Calculated properties

compound  space group  method  electron mean free path λ at 300 K (r2SCAN) [nm]
Ge4Te5  P-3m1  phonons alone in r2SCAN, at 300 K  7.2
orthorhombic As2 S1 Sc3  Immm, orthorhombic  phonons alone in r2SCAN, at 300 K  11.6
hexagonal Be12 Ir3 La2 Nb1  P6/mmm, hexagonal  phonons alone in r2SCAN, at 300 K  9.2
PrAuAl  Pnma  phonons alone in r2SCAN, at 300 K  2.6
tetragonal Au5 Pd4 Sm1  P4/m, tetragonal  phonons alone in r2SCAN, at 300 K  16.1
tetragonal Ba1 Na2 O1  P4/nmm, tetragonal  phonons alone in r2SCAN, at 300 K  31.1
tetragonal Bi2 Li1 Sm1  P4/nmm, tetragonal  phonons alone in r2SCAN, at 300 K  10.1
hexagonal Al9 Co2 Sr1  P6/mmm, hexagonal  phonons alone in r2SCAN, at 300 K  28.0
tetragonal C2 Ta1 Ti1  I41/amd, tetragonal  phonons alone in r2SCAN, at 300 K  6.2
tetragonal As4 Br1 Rb3 Zn4  P4/mmm, tetragonal  phonons alone in r2SCAN, at 300 K  10.7
ScHf3C4  Pm-3m  phonons alone in r2SCAN, at 300 K  17.9
Tb2MgNi6Al9  P6/mmm  phonons alone in r2SCAN, at 300 K  10.4
rhombohedral C1 O1 Ti2  R-3m, rhombohedral  phonons alone in r2SCAN, at 300 K  6.0
orthorhombic C2 Ho1 Ni1  Amm2, orthorhombic  phonons alone in r2SCAN, at 300 K  4.2
rhombohedral Li2 Na2 Zn15  R-3m, rhombohedral  phonons alone in r2SCAN, at 300 K  9.5
Sc3P2S  Immm  phonons alone in r2SCAN, at 300 K  13.5
CuAuAl4  P4/mmm  phonons alone in r2SCAN, at 300 K  18.8
cubic perovskite BaNbO3  -  phonons alone in r2SCAN, at 300 K  16.0
hexagonal H6 Na2 Ta1  P-62m, hexagonal  phonons alone in r2SCAN, at 300 K  3.6
tetragonal C1 Hf2 N1  P4/mmm, tetragonal  phonons alone in r2SCAN, at 300 K  9.8
hexagonal Dy3 Ga1 Sn4  P-6, hexagonal  phonons alone in r2SCAN, at 300 K  9.8
orthorhombic Bi1 Rh1 Sm1  Pnma, orthorhombic  phonons alone in r2SCAN, at 300 K  3.4
tetragonal Au3 In1 Pd4  I4/mmm, tetragonal  phonons alone in r2SCAN, at 300 K  32.8
orthorhombic Cu5 Pt1 Zn3  Imm2, orthorhombic  phonons alone in r2SCAN, at 300 K  13.5
hexagonal Co1 Mo1 Te4  P63/mmc, hexagonal  phonons alone in r2SCAN, at 300 K  2.0
orthorhombic As4 Pd4 Tb3  Immm, orthorhombic  phonons alone in r2SCAN, at 300 K  4.3
monoclinic La1 N2  C2/c, monoclinic  phonons alone in r2SCAN, at 300 K  4.8
cubic Dy6 S8 Tm1  Fm-3m, cubic  phonons alone in r2SCAN, at 300 K  6.4
cubic Os3 Ru1 Si4  Im-3m, cubic  phonons alone in r2SCAN, at 300 K  39.6
Sr15LaBi12Br4  Im-3m  phonons alone in r2SCAN, at 300 K  6.4
hexagonal Mo1 Zn2  P63/mmc, hexagonal  phonons alone in r2SCAN, at 300 K  4.0
hexagonal B2 Li1 Ni3  P6222, hexagonal  phonons alone in r2SCAN, at 300 K  15.0